A neutral H interstitial defect in rock-salt zirconium(III) nitride [Fm-3m, cubic] (periodic cell with 32 atoms) was studied in optB86b-vdW, where its near-Fermi-level density of states (DOS, window half-width ≈ 0.4 eV) equals 0.315 states/eV per atom.

the (10-10) delta-Al3Ni2 surface (t_film = 10.5 Å) was studied in DFT (PBE), where its surface formation energy equals 2.18 J/m².